Q: What does r²SCAN give for Sr2Au6Ge3 (P-62m)?
A: The η_Q(Ge) is 0.47.

Q: What does r2SCAN with HSE06 band edges give for Ca at the Ga position (CaGa) in zinc-blende gallium(III) arsenide (F-43m, cubic) (at the defect's most favorable μ limit)?
A: The E_form at the VBM (q = -1) is 2.74 eV.

Q: What does r²SCAN give for Sr2Pt2Au (Immm, orthorhombic)?
A: The electric field gradient (EFG) V_zz at gold nuclei is 31.9 ×10²¹ V/m², the η_Q(Au) is 0.81, the Au quadrupolar coupling constant C_Q (absolute value) is 422 MHz and the Au NQR frequency ν_NQR (highest line) is 232 MHz.

Q: What does r²SCAN give for SrAg2GaSn (I4mm, tetragonal)?
A: The elastic stiffness constant C44 is 15.5 GPa.

Task: estimate the r²SCAN result for Ir-193 Moessbauer spectrometry of SrIrCuGe2 (I-4m2, tetragonal).
Answer: quadrupole splitting ΔE_Q of Ir -1.83 mm/s, electric field gradient (EFG) V_zz at iridium nuclei -11.9 ×10²¹ V/m² and η_Q(Ir) 0.00

Task: estimate the r2SCAN with spin–orbit coupling result for CaMnPdAs2 (I-4m2, tetragonal).
Answer: orbital moment of Mn for c-axis magnetisation 0.013 μB, orbital moment of As for c-axis magnetisation 0.001 μB, orbital contribution to the Mn magnetic moment with spins oriented along the a axis 0.015 μB and orbital contribution to the As magnetic moment with spins oriented along the a axis 0.002 μB

Q: What does r2SCAN with HSE06 band edges give for W at the Ta position (WTa) in terbium tantalate (C2/c, monoclinic) (at the defect's most favorable μ limit) (remark: further charges may be stable)?
A: The E_form at the VBM (q = +1) is -3.59 eV, the E_form at the VBM (q = 0) is 0.43 eV, the E_form at the VBM (q = -1) is 5.14 eV and the E_form at the VBM (q = -2) is 10.67 eV.

Q: What does r²SCAN give for SrY (P4/nmm, tetragonal)?
A: The intraband plasma frequency is 1.65 eV, the √⟨v_F²⟩ is 2.27 ×10⁵ m/s, the λ × ρ_0 is 44.4 ×10⁻¹⁶ Ω m², the lowest Drude plasma frequency is 1.19 eV, the maximum Drude plasma frequency is 1.84 eV and the resistivity scaling figure of merit ρλ for the best axis is 37.5 ×10⁻¹⁶ Ω m².